| crystal | case | functional | remark | activation energy of the reverse reaction starting from the adsorbed products [eV] |
|---|---|---|---|---|
| F-terminated Si(110) (one F per surface Si atom) | etch step (*Si)SiF3 + H2O(g) → *SiH + SiF3(OH)(g) (H2O breaking the last Si-Si back bond; once the site has reacted with 2 F2), 1.25 nm² cell | RPBE//r2SCAN+rVV10 | r2SCAN+rVV10 missed its lab check on barriers; may include the relief of strain in an etched pit | 4.32 |